formula	space group	method	result
TiCaS3	Pm-3m, #221	DFT-r2SCAN	density 2.890 g/cm³; mean distance to the nearest neighbour 2.561 Å; lattice constant a 4.730 Å; mean distance from the S site to its 2 nearest neighbours 2.365 Å
CuF3	C2/m	PBEsol+D3(BJ)	largest spin moment on one atom 1.069 μB